Computed values

Compound  Symmetry  Case  Theory  Remark  Result
ScInAl₂N₄  P2/m, no. 10  +2% biaxial strain in the (001) plane  DFT-r2SCAN  -  E_strain 13.10 meV atom⁻¹; mean in-plane normal stress in the tension-positive convention 10.29 GPa
ZnN₆  P2₁/c, no. 14  +1.5% biaxial strain in the (100) plane, other dimensions held  rVV10  -  E_strain 0.960 meV atom⁻¹; mean in-plane normal stress in the tension-positive convention 0.691 GPa
ZnO  F-43m  -2.4% uniaxial strain along [110]  optB86b-vdW  -  E_strain 2.497 meV atom⁻¹; axial stress under uniaxial loading (tensile positive) -2.671 GPa
Bi₃SbS₄Br₄  P1, no. 1  -1.2% biaxial strain in the (100) plane  r²SCAN+D3(BJ)  -  E_strain 1.425 meV atom⁻¹; mean in-plane normal stress in the tension-positive convention -0.693 GPa
baddeleyite-type NbNO  P2₁/c, no. 14  +1% biaxial strain in the (010) plane  OFR2  -  E_strain 2.746 meV atom⁻¹; mean in-plane normal stress in the tension-positive convention 4.411 GPa
Cd₄ZnSeTe₄  I4̄m2, no. 119  -2.25% biaxial strain in the (001) plane  PET-MAD-S 1.6 (machine-learned potential)  -  E_strain 4.788 meV atom⁻¹; mean in-plane normal stress in the tension-positive convention -1.072 GPa
SnSiO₄  Cmmm, no. 65  +4.5% shear strain between [001] and [010]  DFT-PBEsol  -  E_strain 5.068 meV atom⁻¹; shear stress σ_s 3.624 GPa
GaAlB₂N₄  Cm, no. 8  -2.4% biaxial strain in the (100) plane, other dimensions held  DFT-r2SCAN  -  E_strain 21.94 meV atom⁻¹; mean in-plane normal stress in the tension-positive convention -17.97 GPa
SnGe₃O₄  P1, no. 1  +2.25% biaxial strain in the (001) plane, other dimensions held  r²SCAN+rVV10  -  E_strain 3.748 meV atom⁻¹; mean in-plane normal stress in the tension-positive convention 1.520 GPa
AuCl  I41/amd  +3% biaxial strain in the (001) plane, other dimensions held  DFT-r2SCAN  -  E_strain 3.885 meV atom⁻¹; mean in-plane normal stress in the tension-positive convention 0.903 GPa
In₃Ga₂P₂Sb₃  R3m, no. 160  +1% uniaxial strain along [0001], other dimensions held  r²SCAN+D4  -  E_strain 1.016 meV atom⁻¹; axial stress under uniaxial loading (tensile positive) 1.129 GPa
MgCdSSe  P3m1, no. 156  -0.5% biaxial strain in the (0001) plane  DFT (LDA)  -  E_strain 0.382 meV atom⁻¹; mean in-plane normal stress in the tension-positive convention -0.463 GPa
Pt₃Pd  I4/mmm, no. 139  +3% biaxial strain in the (001) plane  rMS-RPBEl  doubtful  E_strain 13.00 meV atom⁻¹
BeO  F4̄3m, no. 216  -3% biaxial strain in the (001) plane  DFT-PBEsol  -  E_strain 15.43 meV atom⁻¹; mean in-plane normal stress in the tension-positive convention -12.20 GPa
GeSn₆C  P3m1, no. 156  +1.2% biaxial strain in the (0001) plane  GFN1-xTB (tight binding)  -  E_strain 1.872 meV atom⁻¹; mean in-plane normal stress in the tension-positive convention 0.991 GPa
Cu₂ZnSnSe₃Te  Cm, no. 8  +2.4% biaxial strain in the (001) plane, other dimensions held  PET-MAD-S 1.6 (machine-learned potential)  -  E_strain 10.25 meV atom⁻¹; mean in-plane normal stress in the tension-positive convention 2.665 GPa